First-principles data

PBEsol predicts that CuMgF<sub>4</sub> [Cmmm] has a density of states within about 0.2 eV of the Fermi level of 0.525 states/eV per atom, a spin polarisation near the Fermi level of -100 % and a largest spin moment on one atom of 0.744 μB.

PBE predicts that wurtzite GaAs [P6<sub>3</sub>mc] has a bulk modulus of 61 GPa. When GaAs (F-43m) is measured, the bulk modulus is 76 GPa (polycrystal, 298 K).